First-principles data

When Co on Ge's site in diamond-cubic Ge (Fd-3m) (at the measured lattice, charge -1, spin 1, about C3v symmetry, nucleus: Ge with 1 Co at 2.36 Å and 3 Ge at 2.43 to 2.47 Å, 2.36 Å from the atom with the most spin, mean of 3 alike) is calculated with HSE06 (remark: sensitive to the k-mesh; the isotropic part lacks core polarization), the ⁷³Ge A-tensor principal component with the smallest absolute value is -9.09 MHz, the ⁷³Ge A-tensor principal component (second largest in magnitude) is -11.3 MHz and the largest-magnitude principal value of the ⁷³Ge hyperfine tensor is -11.4 MHz.